Computed values

Na3In5F12 (Im-3) by r2SCAN+rVV10 => spin polarisation of the current, negative for the minority spin 0.00 %, root-mean-square Fermi velocity 4.41 10⁵ m/s, lowest plasma frequency of any direction 2.43 eV, resistivity times mean free path 37.3 10⁻¹⁶ Ω m², resistivity times mean free path, along the best axis 37.3 10⁻¹⁶ Ω m², resistivity times mean free path, along the worst axis 37.3 10⁻¹⁶ Ω m²
Pb2SnAs2 (R-3m, #166) by DFT (r2SCAN) => spin polarisation of the current, negative for the minority spin 0.00 %, lowest plasma frequency of any direction 3.56 eV, highest plasma frequency of any direction 4.66 eV, resistivity times mean free path 28.4 10⁻¹⁶ Ω m², resistivity times mean free path, along the best axis 22.2 10⁻¹⁶ Ω m², resistivity times mean free path, along the worst axis 32.9 10⁻¹⁶ Ω m²
LiGa4GeO8 (F-43m, #216) by DFT (r2SCAN) => spin polarisation of the current, negative for the minority spin 0.00 %, lowest plasma frequency of any direction 2.45 eV, highest plasma frequency of any direction 2.45 eV, resistivity times mean free path 38.8 10⁻¹⁶ Ω m², resistivity times mean free path, along the best axis 38.8 10⁻¹⁶ Ω m², resistivity times mean free path, along the worst axis 38.8 10⁻¹⁶ Ω m²
IrGa2 (Fm-3m, #225) by r2SCAN+rVV10 => spin polarisation of the current, negative for the minority spin 0.00 %, root-mean-square Fermi velocity 9.71 10⁵ m/s, lowest plasma frequency of any direction 7.74 eV, resistivity times mean free path 8.5 10⁻¹⁶ Ω m², resistivity times mean free path, along the best axis 8.5 10⁻¹⁶ Ω m², resistivity times mean free path, along the worst axis 8.5 10⁻¹⁶ Ω m²
Cu4Zn3Ga (Im-3m, #229) by DFT (r2SCAN) => spin polarisation of the current, negative for the minority spin 0.00 %, lowest plasma frequency of any direction 8.49 eV, highest plasma frequency of any direction 8.49 eV, resistivity times mean free path 9.1 10⁻¹⁶ Ω m², resistivity times mean free path, along the best axis 9.1 10⁻¹⁶ Ω m², resistivity times mean free path, along the worst axis 9.1 10⁻¹⁶ Ω m²
Mg2SbN (P2/m, #10) by DFT (r2SCAN) => spin polarisation of the current, negative for the minority spin 0.00 %, highest plasma frequency of any direction 7.58 eV, resistivity times mean free path 20.9 10⁻¹⁶ Ω m², resistivity times mean free path, along the best axis 13.7 10⁻¹⁶ Ω m², root-mean-square Fermi velocity 14.38 10⁵ m/s, plasma frequency along a 7.58 eV
Hg3SbO2F6 (R-3m, #166) by r2SCAN+rVV10 => spin polarisation of the current, negative for the minority spin 0.00 %, root-mean-square Fermi velocity 7.38 10⁵ m/s, lowest plasma frequency of any direction 1.57 eV, resistivity times mean free path 41.6 10⁻¹⁶ Ω m², resistivity times mean free path, along the best axis 30.5 10⁻¹⁶ Ω m², resistivity times mean free path, along the worst axis 150.4 10⁻¹⁶ Ω m²
Po3Se4 (C2/c, #15) by r2SCAN+rVV10 => spin polarisation of the current, negative for the minority spin 0.00 %, root-mean-square Fermi velocity 6.19 10⁵ m/s, lowest plasma frequency of any direction 2.65 eV, resistivity times mean free path 22.9 10⁻¹⁶ Ω m², resistivity times mean free path, along the best axis 15.9 10⁻¹⁶ Ω m², resistivity times mean free path, along the worst axis 40.1 10⁻¹⁶ Ω m²
Cu4HgSn (F-43m, #216) by DFT (r2SCAN) => spin polarisation of the current, negative for the minority spin 0.00 %, lowest plasma frequency of any direction 6.47 eV, highest plasma frequency of any direction 6.47 eV, resistivity times mean free path 12.4 10⁻¹⁶ Ω m², resistivity times mean free path, along the best axis 12.4 10⁻¹⁶ Ω m², resistivity times mean free path, along the worst axis 12.4 10⁻¹⁶ Ω m²
ScHfC2 (R-3m, #166) by DFT (r2SCAN) => spin polarisation of the current, negative for the minority spin 0.00 %, lowest plasma frequency of any direction 6.03 eV, highest plasma frequency of any direction 6.34 eV, resistivity times mean free path 8.4 10⁻¹⁶ Ω m², resistivity times mean free path, along the best axis 8.3 10⁻¹⁶ Ω m², resistivity times mean free path, along the worst axis 8.6 10⁻¹⁶ Ω m²
VCoB3 (Cmcm, #63) by DFT (r2SCAN) => spin polarisation of the current, negative for the minority spin 0.00 %, lowest plasma frequency of any direction 2.70 eV, highest plasma frequency of any direction 4.11 eV, resistivity times mean free path 13.8 10⁻¹⁶ Ω m², resistivity times mean free path, along the best axis 10.6 10⁻¹⁶ Ω m², resistivity times mean free path, along the worst axis 29.4 10⁻¹⁶ Ω m²
tetragonal WSi2 (I4/mmm) by DFT (r2SCAN) => spin polarisation of the current, negative for the minority spin 0.00 %, lowest plasma frequency of any direction 2.62 eV, highest plasma frequency of any direction 2.95 eV, resistivity times mean free path 51.5 10⁻¹⁶ Ω m², resistivity times mean free path, along the best axis 45.4 10⁻¹⁶ Ω m², resistivity times mean free path, along the worst axis 55.3 10⁻¹⁶ Ω m²
In5F12 (Im-3, #204) by r2SCAN+rVV10 => spin polarisation of the current, negative for the minority spin 0.00 %, root-mean-square Fermi velocity 5.08 10⁵ m/s, lowest plasma frequency of any direction 2.11 eV, resistivity times mean free path 56.3 10⁻¹⁶ Ω m², resistivity times mean free path, along the best axis 56.3 10⁻¹⁶ Ω m², resistivity times mean free path, along the worst axis 56.3 10⁻¹⁶ Ω m²
ordered Cu2Ga2.5Al0.5 (P-3m1, #164) by DFT (r2SCAN) => spin polarisation of the current, negative for the minority spin 0.00 %, lowest plasma frequency of any direction 7.05 eV, highest plasma frequency of any direction 7.28 eV, resistivity times mean free path 9.6 10⁻¹⁶ Ω m², resistivity times mean free path, along the best axis 9.5 10⁻¹⁶ Ω m², resistivity times mean free path, along the worst axis 9.8 10⁻¹⁶ Ω m²
Sc3InN2 (P63/mmc) by DFT (r2SCAN) => spin polarisation of the current, negative for the minority spin 0.00 %, lowest plasma frequency of any direction 1.09 eV, highest plasma frequency of any direction 4.98 eV, resistivity times mean free path 16.6 10⁻¹⁶ Ω m², resistivity times mean free path, along the best axis 11.4 10⁻¹⁶ Ω m², resistivity times mean free path, along the worst axis 167.8 10⁻¹⁶ Ω m²
Ca2Ta2O6F (Fd-3m, #227) by DFT (r2SCAN) => spin polarisation of the current, negative for the minority spin 37 %, lowest plasma frequency of any direction 0.50 eV, highest plasma frequency of any direction 0.50 eV, resistivity times mean free path 219.3 10⁻¹⁶ Ω m², resistivity times mean free path, along the best axis 219.3 10⁻¹⁶ Ω m², resistivity times mean free path, along the worst axis 219.3 10⁻¹⁶ Ω m²
Rh2Sb (Pnma) by DFT (r2SCAN) => spin polarisation of the current, negative for the minority spin 0.00 %, lowest plasma frequency of any direction 2.13 eV, highest plasma frequency of any direction 2.74 eV, resistivity times mean free path 21.7 10⁻¹⁶ Ω m², resistivity times mean free path, along the best axis 18.1 10⁻¹⁶ Ω m², resistivity times mean free path, along the worst axis 27.9 10⁻¹⁶ Ω m²
Bi2Te (P-3m1) by r2SCAN+rVV10 => spin polarisation of the current, negative for the minority spin 0.00 %, root-mean-square Fermi velocity 5.54 10⁵ m/s, lowest plasma frequency of any direction 0.52 eV, resistivity times mean free path 335.8 10⁻¹⁶ Ω m², resistivity times mean free path, along the best axis 252.2 10⁻¹⁶ Ω m², resistivity times mean free path, along the worst axis 995.9 10⁻¹⁶ Ω m²
CsSb2O6 (Fd-3m, #227) by r2SCAN+rVV10 => spin polarisation of the current, negative for the minority spin -100 %, root-mean-square Fermi velocity 1.21 10⁵ m/s, lowest plasma frequency of any direction 0.71 eV, resistivity times mean free path 125.2 10⁻¹⁶ Ω m², resistivity times mean free path, along the best axis 125.2 10⁻¹⁶ Ω m², resistivity times mean free path, along the worst axis 125.2 10⁻¹⁶ Ω m²
Sc14Ni3Ga3 (P42/nmc) by DFT (r2SCAN) => spin polarisation of the current, negative for the minority spin 0.00 %
HfTi3N (Pmn21, #31) by DFT (r2SCAN) => spin polarisation of the current, negative for the minority spin 0.00 %, lowest plasma frequency of any direction 1.22 eV, highest plasma frequency of any direction 2.37 eV, resistivity times mean free path 29.2 10⁻¹⁶ Ω m², resistivity times mean free path, along the best axis 20.8 10⁻¹⁶ Ω m², resistivity times mean free path, along the worst axis 57.2 10⁻¹⁶ Ω m²
TaW3 (Fm-3m) by DFT (r2SCAN) => spin polarisation of the current, negative for the minority spin 0.00 %, lowest plasma frequency of any direction 7.03 eV, highest plasma frequency of any direction 7.03 eV, resistivity times mean free path 9.5 10⁻¹⁶ Ω m², resistivity times mean free path, along the best axis 9.5 10⁻¹⁶ Ω m², resistivity times mean free path, along the worst axis 9.5 10⁻¹⁶ Ω m²
Pt5Te4 (P21/c) by DFT (r2SCAN) => spin polarisation of the current, negative for the minority spin 0.00 %, lowest plasma frequency of any direction 2.80 eV, highest plasma frequency of any direction 3.59 eV, resistivity times mean free path 25.9 10⁻¹⁶ Ω m², resistivity times mean free path, along the best axis 22.0 10⁻¹⁶ Ω m², resistivity times mean free path, along the worst axis 31.9 10⁻¹⁶ Ω m²
YCuSi2 (Cmcm, #63) by r2SCAN+rVV10 => spin polarisation of the current, negative for the minority spin 0.00 %, root-mean-square Fermi velocity 6.58 10⁵ m/s, lowest plasma frequency of any direction 3.46 eV, resistivity times mean free path 24.7 10⁻¹⁶ Ω m², resistivity times mean free path, along the best axis 22.6 10⁻¹⁶ Ω m², resistivity times mean free path, along the worst axis 27.1 10⁻¹⁶ Ω m²
hafnium tritelluride (P21/m, #11) by r2SCAN+rVV10 => spin polarisation of the current, negative for the minority spin 0.00 %, root-mean-square Fermi velocity 6.90 10⁵ m/s, lowest plasma frequency of any direction 0.79 eV, resistivity times mean free path 30.1 10⁻¹⁶ Ω m², resistivity times mean free path, along the best axis 13.7 10⁻¹⁶ Ω m², resistivity times mean free path, along the worst axis 320.5 10⁻¹⁶ Ω m²
Ba2BiCdO6 (Fm-3m, #225) by DFT (r2SCAN) => spin polarisation of the current, negative for the minority spin 0.00 %, lowest plasma frequency of any direction 2.76 eV, highest plasma frequency of any direction 2.76 eV, resistivity times mean free path 25.4 10⁻¹⁶ Ω m², resistivity times mean free path, along the best axis 25.4 10⁻¹⁶ Ω m², resistivity times mean free path, along the worst axis 25.4 10⁻¹⁶ Ω m²
MoNCl (Pmmn, #59) by DFT (r2SCAN) => spin polarisation of the current, negative for the minority spin 0.00 %, lowest plasma frequency of any direction 0.10 eV, highest plasma frequency of any direction 6.30 eV, resistivity times mean free path 24.3 10⁻¹⁶ Ω m², resistivity times mean free path, along the best axis 8.6 10⁻¹⁶ Ω m², root-mean-square Fermi velocity 6.51 10⁵ m/s
Sm6Ni20As13 (P-6, #174) by r2SCAN+rVV10 => spin polarisation of the current, negative for the minority spin 0.00 %, root-mean-square Fermi velocity 1.95 10⁵ m/s, lowest plasma frequency of any direction 1.45 eV, resistivity times mean free path 26.0 10⁻¹⁶ Ω m², resistivity times mean free path, along the best axis 14.5 10⁻¹⁶ Ω m², resistivity times mean free path, along the worst axis 43.3 10⁻¹⁶ Ω m²
SrHgZn4 (P-6m2) by DFT (r2SCAN) => spin polarisation of the current, negative for the minority spin 0.00 %, lowest plasma frequency of any direction 5.24 eV, highest plasma frequency of any direction 6.43 eV, resistivity times mean free path 13.7 10⁻¹⁶ Ω m², resistivity times mean free path, along the best axis 11.8 10⁻¹⁶ Ω m², resistivity times mean free path, along the worst axis 14.9 10⁻¹⁶ Ω m²
TaCoSb (F-43m) by DFT (r2SCAN) => spin polarisation of the current, negative for the minority spin 0.00 %, lowest plasma frequency of any direction 4.18 eV, highest plasma frequency of any direction 4.18 eV, resistivity times mean free path 10.1 10⁻¹⁶ Ω m², resistivity times mean free path, along the best axis 10.1 10⁻¹⁶ Ω m², resistivity times mean free path, along the worst axis 10.1 10⁻¹⁶ Ω m²
V2ZnC (P63/mmc) by DFT (r2SCAN) => spin polarisation of the current, negative for the minority spin 0.00 %, lowest plasma frequency of any direction 2.16 eV, highest plasma frequency of any direction 2.24 eV, resistivity times mean free path 25.2 10⁻¹⁶ Ω m², resistivity times mean free path, along the best axis 24.0 10⁻¹⁶ Ω m², resistivity times mean free path, along the worst axis 28.2 10⁻¹⁶ Ω m²
Ca3OsN3 (Cmcm, #63) by DFT (r2SCAN) => spin polarisation of the current, negative for the minority spin 0.00 %, lowest plasma frequency of any direction 0.55 eV, highest plasma frequency of any direction 1.15 eV, resistivity times mean free path 109.2 10⁻¹⁶ Ω m², resistivity times mean free path, along the best axis 61.0 10⁻¹⁶ Ω m², resistivity times mean free path, along the worst axis 196.0 10⁻¹⁶ Ω m²